DFT results

When W(CH3NCH2) on W(110) is calculated with rev-vdW-DF2, the maximum C-N bond length within the adsorbate is 1.47 Å.
We ran rev-vdW-DF2 on Ni(CH3N(CH2)CH2CH(CH3)O) adsorbed on Ni-terminated δ-Ni2Si(100) (axes b < a < c) and found that its maximum C-N bond length within the adsorbate is 1.48 Å, its d_max(C-C) within the adsorbate is 1.53 Å and its adsorbate C–O bond length is 1.43 Å.
We ran rev-vdW-DF2 on Co(tmeda)(C2H4)Cl adsorbed on Al/Co-terminated CoAl(110) (tmeda: tetramethylethylenediamine) (remark: a pose with a barely broken bond is lower; some starts fell apart, so it may be short-lived) and found that its maximum C-N bond length within the adsorbate is 1.49 Å, its adsorbate Co–N bond length is 2.15 Å and its adsorbate Co–Cl bond length is 2.54 Å.